Simulation summary

## otherwise H-covered Si(110), band of the Si-Cl stretch of Cl bonded to Si (mixed with the motion of the slab's own bonds; one mode per cell) at the reacting site after the step SiH3Cl(g) → SiH3* + Cl* (at two bonded surface atoms (bare Si and bare Si)), 1.3 nm² cell
GGA-PBEsol results
remark: the product may have lower forms
vibrational frequency in the harmonic approximation: 484 cm^-1

## gas-phase dissociative electron attachment e⁻ + n-C5H12 → CH3CHCH2CH2CH3 + H⁻, parent molecule: pentane
CCSD(T)//ωB97X-D3(BJ) results
remark: not checked against measurements
thermodynamic threshold energy at 0 K: 3.47 eV

## a-In-Ga-O (In:Ga = 1:1) containing an O_i defect, O_a–O_b peroxo species when q = 0, r(O_a–Ga) = 1.92 Å, r(O_a–In) = 2.27 Å, r(O_b–Ga) = 1.91, 2.05 Å
HSE06 (relaxed in HSE06) results
remark: a learned potential made the glass; not checked against measurements, and a related check on crystals missed; the RPA puts such levels lower in energy; one site in one model
(0/-2) charge transition level below the CBM: 0.69 eV

## high-Σ asymmetric grain boundary in fcc Cu (Σ75, 52.2°, planes (3 -4 0)/(2 -11 10)) with interstitial C, site 37 of 70, sorted from most to least stable with an ML potential, 1.04 solute atoms nm⁻²
r2SCAN + Landauer transport results
remark: this method missed its lab check on pure metals' clean boundaries; may depend on the cell's size; may not be converged
impurity-induced excess boundary resistance (resistance × area): 0.082 fΩ m²
ASR (area-specific resistance): 0.278 fΩ m²
mean probability of electron backscattering at the interface: 24.5 %
Landauer conductance per unit area: 0.8820 ×10¹⁵ S/m²

## β-silicon nitride in #176, Mg–H complex (Mg_Si–H_i), charge 0, spin 1/2, about Cs symmetry, nucleus: N with 2 Si at 1.73 to 1.74 Å and 1 Mg at 1.94 Å, with the most spin
HSE06 hybrid DFT results
a_iso(¹⁴N): 22.9 MHz
axial part b of the ¹⁴N hyperfine interaction (A∥ = a_iso + 2b): 35.2 MHz
¹⁴N quadrupole coupling constant e²qQ/h: 4.87 MHz
EFG asymmetry parameter η: 0.73
net spin within the atom's Voronoi cell: 0.720 electrons
s contribution to the site's PAW-sphere spin magnetisation: 0.017 electrons

## [Ta(C2O4)(OH)4]⁻ in aqueous solution, distorted octahedral, singlet, ligand bound by 2 carboxyl O; ligand, in any protonation state: oxalate
B3LYP-D4/C-PCM with no outer waters results
d(O–H) of the most positively charged hydrogen: 0.969 Å
ZPE correction: 202.5 kJ/mol
coordination number of tantalum: 6

## amorphous oxide with a metal composition of In:Ga:Zn = 1:4:1, Ga atom (bonded to 5 O; to 6 O without the defect; 3.98 Å from the defect) at an O vacancy holding two H (charge 0; as two H on metals; the missing O was bonded to 3 Ga; nearest metals Ga at 1.8 Å, Ga at 2.0 Å, Ga at 2.4 Å, Ga at 2.8 Å and Zn at 3.2 Å)
LAK on r2SCAN geometries results
remark: such values missed their lab check; a learned potential made the glass
C_Q(⁷¹Ga): 14.4 MHz

## amorphous oxide with a metal composition of In:Ga:Zn = 3:1:1, Zn atom (bonded to 5 O at 1.97 to 2.13 Å), pristine, quenched model 2
r2SCAN with semicore states results
remark: such values missed their lab check; a learned potential made the glass
⁶⁷Zn quadrupolar coupling constant C_Q: 22.7 MHz